Computed values

Task: estimate the DFT (PBEsol) result for Si5Se7 (C2/m).
Answer: volume 20.5 Å³/atom

Task: estimate the DFT (PBEsol) result for La2Zr2S7 (Fd-3m).
Answer: volume 24.1 Å³/atom

Task: estimate the Tersoff (force field) result for zinc-blende SiGe (uniaxial strain ε = +1% along [001]).
Answer: volume 21.4 Å³/atom

Task: estimate the DFT (PBEsol) result for Al6NP4As (P3m1) (at p = 2 GPa).
Answer: volume 18.7 Å³/atom

Q: What does SevenNet-0 (machine-learned potential) give for Al3AuO6 (P-1)?
A: The volume is 10.5 Å³/atom.

Task: estimate the SevenNet-0 (machine-learned potential) result for La5Pb2O12 (C2/m).
Answer: volume 16.7 Å³/atom

Task: estimate the DFT (PBEsol) result for Fe4Co2PdNi3 (Amm2).
Answer: volume 11.2 Å³/atom

Q: What does DFT (PBEsol) give for Ti3Pd3Ge2Si (Imm2)?
A: The volume is 16.8 Å³/atom.